Computed values

According to r²SCAN+rVV10, the reaction O-Ga(NMe2)2* + NH3 → O-Ga(NH2)(NMe2)* + HNMe2 (co-reactant's ligand exchange; following O-H* + Ga(NMe2)3 → O-Ga(NMe2)2* + HNMe2; the grafted Ga is bonded to one O and one OH of the surface) on α-cristobalite SiO2(101) with 4.9 single silanols per nm² (1.63 nm² cell) (remark: the saddle covers only a later part of the step) has a TS bond length of the new Ga-N bond of 1.93 Å, a TS bond length of the new H-O bond of 1.34 Å, a TS bond length of the new H-N bond of 1.03 Å, a TS bond length of the scissile N-H bond of 1.18 Å, a TS bond length of the scissile O-H bond of 2.08 Å and a TS bond length of the scissile Ga-N bond of 2.03 Å.